Within r²SCAN, As2O3F4 [C2/c, #15] is found to have a density of 4.18 g/cc, an energy relative to competing phases of 98 meV atom⁻¹ and a cohesive energy of the solid of 3.66 eV atom⁻¹.
Within r2SCAN+U, Cu2In2O5 [Pna21, #33] is found to have a density of 6.77 g/cc and an energy relative to competing phases of 10 meV atom⁻¹.
Within r2SCAN+rVV10, the (0001) Cs3Eu2Cl9 surface [P-3m1, #164] is found to have a valence band maximum below the vacuum level of 6.9 eV.
BiAuO(SO4) [Pbca] was studied in r2SCAN+rVV10, where its density equals 6.85 g/cc, its energy relative to competing phases equals 112 meV atom⁻¹ and its cohesive energy of the solid equals 4.12 eV atom⁻¹.
Within r²SCAN, the (001) NaAgMoO4 surface [Imma, #74] is found to have a surface formation energy of 0.3 J/m².
Within r2SCAN+U, CuFeSc2O5 [P63/mmc, #194] is found to have a calculated energy gap of 1.4 eV.
The (201) surface of Fe9Ni2Ir5 [P4/mmm] was studied in r²SCAN, where its surface formation energy equals 2.5 J/m².
Within HSE06, Be3B2C [Pnma, #62] is found to have a calculated direct gap E_g^dir of 1.08 eV.